compound; case; functional; remark; result
Zn(iPr)2 adsorbed on α-cristobalite SiO2(101) with 4.9 single silanols per nm²; intact molecule, surface coverage 0.61 nm^-2; r2SCAN+rVV10; this method missed its lab check; adsorption energy (negative if bound) -0.75 eV
amorphous InGaZnO4; "H atom (no metal; nearest O at 1.99 and 2.55 Å; H at 0.774 Å) at an O vacancy holding two H (charge +1; as H2; the missing O was bonded to 2 In and 1 Ga; nearest metals In at 2.1 Å, Ga at 2.3 Å, In at 3.0 Å, Ga at 3.7 Å and Ga at 3.8 Å)"; r2SCAN; "a learned potential made the glass; it may ionize in a larger cell; this form is never the stable one in HSE06"; net s spin on the atom (in its PAW sphere) 0.023 electrons
Mn at the symmetric [1-210] tilt grain boundary with (10-12) boundary plane in hcp Ru; areal solute density 1/0.69 nm⁻²; PBEsol; only its sign in r2SCAN was checked against measurements; Rice-Wang change in the work of separation per solute atom (negative if embrittling) (solute left where the cleavage finds it) 0.38 eV